Computed values

When Ca2GdTaO6 [No. 4] is calculated with r²SCAN, the enthalpy of formation is -3.44 eV per atom.

We ran r²SCAN on RhPt4Ga2 [No. 72] and found that its enthalpy of formation is -0.42 eV per atom.